Formula & Space group & Method & r2SCAN band gap without spin-orbit coupling [eV] \\
\hline
tetragonal Rb$_{3}$Hg$_{2}$F$_{7}$ & I4/mmm, #139 & DFT-r2SCAN & 1.81 \\
Ca6Ge2O & Fm-3m & DFT-r2SCAN & 0.54 \\
triclinic C$_{30}$H$_{48}$O$_{2}$ & P-1, #2 & DFT-r2SCAN & 3.16 \\
monoclinic C$_{5}$H$_{7}$Br$_{2}$ClN$_{2}$O & P2$_{1}$/c, #14 & DFT-r2SCAN & 2.61 \\